Calculated properties

Ca3Pd4Sn2 in C2/m, Ga substituting for Sn, 1 in 8 by HSE06 -> density of states within about 0.4 eV of the Fermi level 0.356 states/eV per atom
Ag5Au3CuSn2 in Cm by WC -> density of states within about 0.4 eV of the Fermi level 0.325 states/eV per atom